Computed values

tetragonal VNbO4 (vanadium niobium oxide) (I4_1md) by PBE+U → maximum local spin moment 1.823 μB